Computed values

Crystal  Symmetry  Method  Result
MgTiO3  R3m  DFT-r2SCAN  lowest ω_opt(Γ) (< 0 if imaginary) -92.80 cm-1
tetragonal gallium aluminum phosphide GaAlP2  #115  r2SCAN+rVV10  single-crystal elastic constant C33 140.5 GPa; single-crystal elastic constant C44 69.14 GPa; ν_VRH 0.252; Vickers hardness HV from an empirical formula 8.160 GPa; polycrystalline P-wave velocity 7.086 km s⁻¹; transverse elastic wave velocity in the polycrystal 4.080 km s⁻¹